DFT results

## methylated amorphous SiO2 as a model for SiOCH, with 2.8 Si–CH3 nm⁻² and 1.4 OH nm⁻², reaction OH* + EtOH → OEt* + H2O (EtOH = ethanol), cell footprint 1.45 nm²
r2SCAN+rVV10 results
remark: one patch of a glass that a learned potential made; the slab may have a lower form
Bader charge of the reacting Si atom at the transition state: 3.35 e
Bader charge of the reacting H atom at the transition state: 0.64 e

## β-phase Si3N4 (0001) surface functionalized with NH2 at 6.0 groups/nm² and NH at 6.0 groups/nm², etch step (*N)2(*NH)SiF + H2O(g) → (*N)2SiF(OH)···*NH2 (H2O adding across the Si-N back bond (to *NH); biaxially strained by -4%), computational cell spanning 1.38 nm² in the surface plane
r2SCAN+rVV10 results
remark: charges from the smooth valence density
Bader charge of the reacting Si atom at the transition state: 3.16 e
Bader charge of the reacting N atom at the transition state: -1.93 e
Bader charge of the reacting O atom at the transition state: -1.41 e
Bader charge of the reacting H atom at the transition state: 0.58 e